At the PET-OMAD-S (machine-learned potential) level, Pd2Be (No. 139) shows a volume of 12 Å³/atom.
At the PET-OMAD-S (machine-learned potential) level, ordered Mg0.25Zn0.75Se (No. 215) shows a volume of 23 Å³/atom.
At the DFT-PBEsol level, NbNaO2 (No. 194) shows a calculated smallest direct gap of 1.657 eV.
At the DFT-PBEsol level, fluorite-type NbH2 shows a bulk modulus of 193 GPa.
According to HSE06@PBE, antifluorite K2Te (under uniaxial strain of +2% in the [001] direction) has a calculated smallest direct gap of 2.865 eV.
According to MACE-MPA-0 (machine-learned potential), ordered Mg0.5Zn0.5O (No. 160) has a formation energy of -2.2 eV/atom.
At the DFT-PBEsol level, ordered Zr0.5Hf0.5N (No. 187) (remark: doubtful) shows a resistivity from phonons at 300 K (along c) of 7.715 μΩ cm.
According to DFT-PBE, MoWN (No. 119) has a density of states within about 0.2 eV of the Fermi level of 0.641 states/eV per atom.
According to AM05, face-centered cubic Ir has a bulk modulus of 391 GPa. Experiment gives it a bulk modulus of 370 GPa (polycrystal, 298 K).
At the DFT-PBEsol level, AuKTe (No. 194) shows a bulk modulus of 32 GPa.
At the DFT-PBEsol level, Na3As-type Li3P (+2% (0001) biaxial strain) shows a strain normal to the (0001) plane of -0.114 %.
At the DFT (LDA) level, CsI (Fm-3m) shows a bulk modulus of 13 GPa. Measurements on CsI (CsCl structure, Pm-3m) find a bulk modulus of 12.8 GPa (298 K, adiabatic).
At the PET-OMAD-S (machine-learned potential) level, Zr2NbCN2 (No. 156) shows a shear modulus (Hill average) of 145.8 GPa, a Young's modulus (Hill average) of 365.6 GPa, an elastic constant C11 of 424.3 GPa, an elastic constant C12 of 137.6 GPa, an elastic constant C13 of 176.7 GPa and an elastic constant C33 of 395.0 GPa.
At the DFT-r2SCAN level, WTaSi4 (No. 123) shows a calculated band gap of 0.0 eV.
According to WC, CdO (Fm-3m) (at 6 GPa) (remark: doubtful) has a density of states within about 0.2 eV of the Fermi level of 0.040 states/eV per atom.
At the PET-OMAD-S (machine-learned potential) level, AlAg2Mg (No. 225) shows a shear modulus (Hill average) of 25.59 GPa, a Young's modulus (Hill average) of 69.74 GPa, an elastic constant C11 of 94.60 GPa, an elastic constant C12 of 79.66 GPa, an elastic constant C44 of 54.51 GPa and a Poisson's ratio (Hill average) of 0.363.
According to DFT-PBEsol, B2 RuAl (Pm-3m) has an electron-phonon coupling constant λ of 0.353 and an electrons' mean free path at 300 K of 9.043 nm.
At the PBEsol on HSE06 bands with spin–orbit coupling level, ordered ZnS0.5Se0.5 (No. 156) shows an electron mobility at 300 K (mean over directions) of 490.4 cm²/(V s), an electron mobility at 300 K (in the basal plane) of 484.9 cm²/(V s), an electron mobility at 300 K (along c) of 501.5 cm²/(V s), an electron mobility at 300 K (in the strained plane, on average) of 484.9 cm²/(V s), an electron mobility at 300 K (normal to the strained plane) of 501.5 cm²/(V s) and a hole mobility at 300 K (mean over directions) of 76.98 cm²/(V s).
At the PET-OMAD-S (machine-learned potential) level, tetragonal LiBO2 (+0.75% (001) biaxial strain) shows an energy relative to the unstrained cell of 0.588 meV/atom and a mean in-plane stress, positive in tension of 1.754 GPa.
According to HSE06@PBE, c-BAs has a calculated band gap of 1.8 eV. Experiment gives it a band gap of 1.82 eV (zincblende).
According to DFT-r2SCAN, ZrVCSi (No. 123) has a volume of 14 Å³/atom.
At the DFT-r2SCAN level, Ga2Ti (No. 191) shows a density of states within about 0.2 eV of the Fermi level of 0.705 states/eV per atom, a mean Fermi velocity of 3.104 10⁵ m/s, a spin polarisation near the Fermi level of 51.69 % and a largest spin moment on one atom of 0.495 μB.
According to DFT-PBEsol, cubic BP (pressurized to 8 GPa) has a hole mass (harmonic mean over directions) of 0.278 m_e.
According to DFT-PBEsol, CdCa (No. 166) (remark: doubtful) has a volume of 27 Å³/atom.